Calculated properties

* LiGeBiS3 (space group P3m1, trigonal): HSE06 heat of formation -0.55 eV/atom